Calculated properties

Formula, Symmetry, Case, Functional, Remark, Formation energy E_f [eV]
Mo4SSeTe6, "Cm, no. 8", "neutral tellurium vacancy (V_Te) (site 5 of 6), 24-atom supercell, referenced to the pure elements", optB88-vdW, doubtful: it includes the strain energy of another functional's geometry, 2.12